First-principles data

HgSr2F6 (space group #71) / r2SCAN meta-GGA / electron effective mass for density of states calculations: 0.74 m_0 / Nc at 300 K: 1.6e+19 cm⁻³ / energy separation between the two lowest conduction bands: 4.73 eV / mh*: 4.0 m_0 / hole density-of-states effective mass: 6.8 m_0 / valence band effective density of states Nv at 300 K: 4.4e+20 cm⁻³
LaTlK2F8 (space group #10) / r2SCAN meta-GGA / electron effective mass for density of states calculations: 1.2 m_0 / Nc at 300 K: 3.4e+19 cm⁻³ / energy separation between the two lowest conduction bands: 3.30 eV / mh*: 5.7 m_0 / hole density-of-states effective mass: 7.4 m_0 / valence band effective density of states Nv at 300 K: 5e+20 cm⁻³
MnLuCsSe3 (space group #63) / r2SCAN+rVV10 / electron effective mass for density of states calculations: 5.4 m_0 / Nc at 300 K: 3.2e+20 cm⁻³ / gap to the next-higher conduction band in the same spin channel: 0.00 eV / mh*: 3.7 m_0 / hole density-of-states effective mass: 6.2 m_0 / valence band effective density of states Nv at 300 K: 3.9e+20 cm⁻³
PuInK2Br6 (space group #14) / r2SCAN+rVV10 / electron effective mass for density of states calculations: 8.5 m_0 / Nc at 300 K: 6.2e+20 cm⁻³ / gap to the next-higher conduction band in the same spin channel: 0.00 eV / energy offset to the CBM of the other spin channel: 1.64 eV / hole density-of-states effective mass: 17 m_0 / valence band effective density of states Nv at 300 K: 1.8e+21 cm⁻³
K2BaSbH (space group P4/mmm) / r2SCAN+rVV10 / electron effective mass for density of states calculations: 0.71 m_0 / Nc at 300 K: 1.5e+19 cm⁻³ / energy separation between the two lowest conduction bands: 0.00 eV / mh*: 0.36 m_0 / hole density-of-states effective mass: 0.92 m_0 / valence band effective density of states Nv at 300 K: 2.2e+19 cm⁻³
bismuth sulfide chloride (space group #62) / r2SCAN+rVV10 / electron effective mass for density of states calculations: 1.6 m_0 / Nc at 300 K: 4.9e+19 cm⁻³ / energy separation between the two lowest conduction bands: 0.08 eV / mh*: 1.5 m_0 / hole density-of-states effective mass: 4.1 m_0 / valence band effective density of states Nv at 300 K: 2.1e+20 cm⁻³
SrGe7N10 (space group Pc) / r2SCAN meta-GGA / electron effective mass for density of states calculations: 0.28 m_0 / Nc at 300 K: 3.8e+18 cm⁻³ / energy separation between the two lowest conduction bands: 1.31 eV / mh*: 6.3 m_0 / hole density-of-states effective mass: 6.8 m_0 / valence band effective density of states Nv at 300 K: 4.4e+20 cm⁻³
PSeCl (space group #12) / r2SCAN+rVV10 / electron effective mass for density of states calculations: 0.83 m_0 / Nc at 300 K: 1.9e+19 cm⁻³ / energy separation between the two lowest conduction bands: 0.11 eV / mh*: 2.2 m_0 / hole density-of-states effective mass: 5.3 m_0 / valence band effective density of states Nv at 300 K: 3.1e+20 cm⁻³